Calculated properties

Formula & Symmetry & System & Theory & Workfunction [eV] \\
\hline
Li2Pd & P6/mmm, no. 191 & (11-20) surface & DFT-r2SCAN & 3.4 \\